DFT results

Task: estimate the DFT (PBEsol) result for a neutral H interstitial in In3AlP3Sb (space group Cm) (32-atom cell).
Answer: calculated widest gap near the Fermi level 0.273 eV and calculated gap between filled and empty levels 0.000 eV

Task: estimate the r²SCAN+SOC result for Mg3ZnAl3 (space group P63/m, No. 176) (remark: doubtful).
Answer: density of states within about 0.4 eV of the Fermi level 0.350 states/eV per atom